Calculated properties

When the aqueous cleavage of the Si-Si bond of SiF3-SiF3 (a cluster model of silicon) by HF2⁻ (3 further explicit waters, etchant at 1 mol/L, associative path) is calculated with ωB97M-V/C-PCM//B3LYP-D4 (remark: this method missed its lab check; the change with temperature is unreliable), the log10 of the Eyring rate per bond in s⁻¹ (80 °C, 1 mol/L of etchant) is 8.0. We ran ωB97M-V/C-PCM//B3LYP-D4 on Hf–N bond cleavage in Hf(OH)3-NHHf(OH)3 (a cluster model of an oxidized hafnium nitride surface) by OH⁻ in aqueous solution (3 further explicit waters, etchant at 1 mol/L, hydrolysis) (remark: this method missed its lab check; the change with temperature is unreliable; the metal has fewer neighbors than in many solids, so may react far more easily than its film; the metal may hold too few waters; ωB97M-V's barriers on metals are below measured ones; forms with a further bridge, which can be much lower, were left out) and found that its log10 of the Eyring rate per bond in s⁻¹ (80 °C, 1 mol/L of etchant) is 2.9. We ran ωB97M-V/C-PCM//B3LYP-D4 on the aqueous Si(OH)2F-OSi(OH)3 + HF2⁻ reaction (Si–O cleavage, SiO2 cluster model) (1 further explicit water, etchant at 1 mol/L, associative path) (remark: this method missed its lab check; the change with temperature is unreliable; with so few waters the barrier may be far off) and found that its log10 of the Eyring rate per bond in s⁻¹ (80 °C, 1 mol/L of etchant) is 6.9. We ran PBE0-D3(BJ)/SMD//B3LYP-D4 on H3O⁺-promoted hydrolysis of the Ge–H bond of GeH3-H in aqueous acid (3 further explicit waters, etchant at 1 mol/L, direct path with no adduct) (remark: this method missed its lab check; the change with temperature is unreliable; ωB97M-V's barriers for Ge and SiGe are far above those from measured etch rates) and found that its log10 of the Eyring rate per bond in s⁻¹ (80 °C, 1 mol/L of etchant) is -8.9 and its log10 of the Eyring rate per bond in s⁻¹ (160 °C, 1 mol/L of etchant) is -6.2.